| Compound | Symmetry | System | Theory | Remark | Result |
|---|---|---|---|---|---|
| β-Si3N4(0001) with 6.0 NH2 and 6.0 NH per nm² | - | Al atom (bonded to C and 2 Cl, and to N of the surface) of intact adsorbed AlMeCl2, coverage 0.67 per nm² | HSE06 ΔSCF on r²SCAN+rVV10 geometries | not checked against measurements | core-level Al 2p3/2 binding-energy shift (relative to Al bonded to C and 2 Cl in gaseous AlMeCl2) -3.59 eV |
| O vacancy close to the Si(111)/SiO2 interface | - | 5.6 Å from interface 2 in a-SiO2, coordinated by 2 Si | DFT-HSE06 | one site in one model; shallow levels aren't counted | q for all EF within the Si band gap 0.00 e |
| singly charged C3H8NO2 cation in the aqueous phase | - | singlet, protonated at amine N and carboxyl O; ligand, in any protonation state: L-alaninate | ωB97M-V/SMD//B3LYP-D4 with 12 explicit outer waters | - | average combined charge of the outer solvating waters in the intrinsic atomic orbital scheme 0.23 e |
| aqueous conversion of [Ca(C2H4NO2)(H2O)5]⁺ (pentagonal bipyramidal, singlet, ligand bound by 2 carboxyl O) to [Ca(C2H4NO2)(H2O)5]⁺ (pentagonal bipyramidal, singlet, ligand bound by 1 amine N and 1 carboxyl O) | - | ligand, in any protonation state: glycinate | LC-ωPBE-D3(BJ)/SMD//B3LYP-D4 with no outer waters | not checked against measurements | ΔG⦵ at 25 °C -3.7 kJ/mol |
| isolated Sr⁰–Cs⁰ atom pair | - | lowest electronic state found, unrestricted calculation | scalar-relativistic r²SCAN | - | number of unpaired electrons (nα − nβ) at r = 0.8 Å 1; number of unpaired electrons (nα − nβ) at r = 0.9 Å 1; number of unpaired electrons (nα − nβ) at r = 1 Å 1; number of unpaired electrons (nα − nβ) at r = 1.1 Å 1; number of unpaired electrons (nα − nβ) at r = 1.2 Å 1; number of unpaired electrons (nα − nβ) at r = 1.3 Å 1 |
| a-Al2O3 slab with 7.2 surface OH per nm² | - | reaction [C4H12NSi]* + Ru(tmm)(CO)3 → [C4H12NSi]Ru(tmm)(CO)2* + CO (Ru(tmm)(CO)3 = tricarbonyl(trimethylenemethane)ruthenium) at a full inhibitor layer of bis(dimethylamino)dimethylsilane (bound by SiMe2(NMe2)2 + H* → SiC4H12N* + C2H7N; 1.8 per nm²), cell footprint 1.11 nm², gas pressure set to 10 Pa | transition-state theory on ωB97M-V//r²SCAN+rVV10 | not checked against measurements; an unconfirmed saddle; one patch of a glass that a learned potential made; the slab has a lower form; with estimated vibrations | lg(r_net / s⁻¹) per site, competing pathways excluded, T = 150 °C -18.2; lg(r_net / s⁻¹) per site, competing pathways excluded, T = 250 °C -15.0; lg(r_net / s⁻¹) per site, competing pathways excluded, T = 350 °C -12.9 |
| F-43m SiGe host with boron incorporated at 3.12% of the germanium lattice positions (7.3×10²⁰ cm⁻³) | - | ordered alloy, periodically repeated neutral dopants, lattice constants fixed at the undoped r2SCAN values, no SOC | LAK on r²SCAN geometries | not checked against measurements | E_VBM − EF 0.283 eV; EC − EF 1.376 eV |
| Cu in place of one Si atom 6.1 Å below the Si-terminated CoSi2(111) surface | - | - | RPBE on rescaled rev-vdW-DF2 geometries | the same calculation in rev-vdW-DF2 missed its lab check on pure metals; the thin clean slab is slightly more stable with its upper planes slid | formation energy of substitutional Cu on the Si site (referenced to the elemental solids) 1.21 eV |
| 2H-molybdenum(IV) telluride | - | silicon incorporated on the molybdenum sublattice | r²SCAN+rVV10 | this charge state isn't settled | QTAIM charge of the Si atom with the defect in the +1 charge state 0.41 e |
| Si-substituted polar orthorhombic HfO2 (6.25% of cation sites) with plane-by-plane dopant filling of adjacent cation planes normal to the Pca2_1 c axis | - | variable-cell relaxation to zero stress, Hf30Si2O64 supercell | DFT-r2SCAN | not checked against measurements | average ion-clamped dielectric constant ε∞ 4.59 |
| missing oxygen atom in the amorphous InGaZnO4 network | - | averaged over samples | r²SCAN + transition-state theory | a learned potential made the glass; not checked against measurements | activation energy of the defect diffusion coefficient, charge +2, 100–400 °C 1.31 eV |
| individual W adatom on a one-atom-thick Ta overlayer lattice-matched to its W(110) substrate | - | - | transition-state theory on r²SCAN+rVV10 | not checked against measurements; the added element's arrangement is assumed | surface-diffusion hop rate per path, lowest-barrier direction, 25 °C 100 s⁻¹; surface-diffusion hop rate per path, lowest-barrier direction, 100 °C 12000 s⁻¹; surface-diffusion hop rate per path, lowest-barrier direction, 250 °C 2.7e+06 s⁻¹; surface-diffusion hop rate per path, lowest-barrier direction, 400 °C 5.3e+07 s⁻¹ |
| GaN (gallium mononitride) | - | copper incorporated on the gallium sublattice, charge +1, spin 3/2, about C3v symmetry, nucleus: Ga with 4 N at 1.94 to 1.96 Å, 6.37 Å from the atom with the most spin, mean of 6 alike | DD-PBE0 on HSE06 geometries | the sign means little, as η is near 1 | e²qQ/h for ⁶⁹Ga 2.39 MHz |
| amorphous SiO2 slab terminated with OH at an areal density of 4.1 nm⁻² | - | etch step (*O)3SiF + CF4(g) → (*O)2SiF2 + *OCF3 (CF4 breaking the Si-O back bond), fourfold-coordinated Si, initially 1.56 Å from F and 1.61/1.62/1.63 Å from its O neighbors, 1.63 Å bond dissociates, 1.45 nm² simulation cell | HSE06-D3(BJ)//r²SCAN+rVV10 with a CCSD(T) cluster correction | r2SCAN+rVV10 missed its lab check on barriers; one patch of a glass that a learned potential made; one site of one small amorphous model; the surface is metastable, as it has a lower form | Ea (from the adsorbed state) 3.32 eV; transition-state energy minus the sum of the isolated reactant energies 2.81 eV; back-reaction barrier 4.45 eV; ΔE‡_overall (maximum of Ej − Ei with state j after state i) 3.32 eV |
| N(Si)2(Ga) dangling-bond defect near the interfaces of Si3N4 with the polar faces of GaN | - | 1.4 Å into the amorphous Si3N4 from interface 1, the Ga face, (0001), of GaN against Si3N4, total charge 0, reaction: N• + H2 → N-H + H | HISS | one path at one site in one model; the dangling bond's spin starts on another atom; not checked against measurements | activation energy of the forward reaction 0.70 eV; back-reaction barrier, Eb,rev 0.68 eV; reaction energy 0.02 eV |
| gas-phase negative ion formation via e⁻ + GaH3(AsH3) → GaH2(AsH3) + H⁻ | - | - | ωB97M-V//ωB97X-D3(BJ) | not checked against measurements | thermochemical reaction threshold ΔE(0 K) 2.69 eV |
| HF-mediated Si–Ge bond scission in the SiGe model cluster SiH2(GeH3)-GeH3 in water | - | 3 extra explicit H2O, [etchant] = 1 M, associative pathway | ωB97M-V/C-PCM//B3LYP-D4 | this method missed its lab check; ωB97M-V's barriers for Ge and SiGe are far above those from measured etch rates | ΔG‡(25 °C, largest rise from reactants or any earlier minimum) 108.5 kJ/mol; log10 of the per-bond transition state theory rate in s⁻¹ at 25 °C in 1 M etchant -6.2 |
| wurtzite GaN with B on 6.25% of the cation sites | - | stress-free, one quasi-random Ga45B3N48 cell, uniform polarization reversal through the layered hexagonal structure | r²SCAN+rVV10 | this method missed its lab check; real films switch at far lower fields | intrinsic coercive field for forward switching, from the steepest slope of the energy path 38.4 MV/cm; intrinsic coercive field for backward switching, from the steepest slope of the energy path 38.5 MV/cm |
| (Ca, Zr)-codoped GaN in the rocksalt structure (8.33% and 8.33% of cation sites, respectively) | - | fully relaxed, single Ga40Ca4Zr4N48 SQS | r²SCAN+rVV10 | - | effective coordination number of gallium 4.6; mean bond length at Ga sites 2.045 Å; effective coordination number of zirconium 5.6; mean bond length at Zr sites 2.202 Å; effective coordination number of calcium 5.8; mean bond length at Ca sites 2.396 Å |
| reaction H2* + Br* → HBr* + H* on Si/Ti-terminated C54-TiSi2(131) (axes a < b < c) | - | - | harmonic transition-state theory on rev-vdW-DF2 | this method missed its lab check on barriers; DFT didn't follow the whole path | lg(kf/s⁻¹) at 200 °C, site-normalised, unit coverages -8.5; lg(kf/s⁻¹) at 300 °C, site-normalised, unit coverages -4.8; lg(kf/s⁻¹) at 400 °C, site-normalised, unit coverages -2.1 |
| gas-phase dissociation GeH3(NHtBu) → GeH2(NHtBu) + H | - | - | r²SCAN-D4//ωB97X-D3(BJ) | not checked against measurements | bond dissociation energy at 0 K 3.22 eV |
| P6₃mc phase of GaN with 1.39% of its gallium atoms replaced by tin (6.1×10²⁰ cm⁻³) | - | periodic charge-neutral doping, pristine r2SCAN lattice constants, SOC not included | DFT-r2SCAN | not checked against measurements | free-electron-to-donor ratio n/ND 1 |
| Ti3SiC2 (titanium carbosilicide) | P6_3/mmc | vacancy-mediated aluminum diffusion, occupying the Si lattice site, associated with a missing Si atom | DFT-r2SCAN | not checked against measurements | solute–vacancy binding energy (positive = attractive) -0.02 eV |
| gas-phase reaction In(CH3)3 + HCl → In(CH3)2Cl + CH4 | - | - | ωB97M-V//ωB97X-D3(BJ) | - | ratio of the Eckart tunneling-corrected to the uncorrected rate constant for the highest TS at 100 °C 1.4; ratio of the Eckart tunneling-corrected to the uncorrected rate constant for the highest TS at 200 °C 1.2; ratio of the Eckart tunneling-corrected to the uncorrected rate constant for the highest TS at 300 °C 1.2; ratio of the Eckart tunneling-corrected to the uncorrected rate constant for the highest TS at 400 °C 1.1 |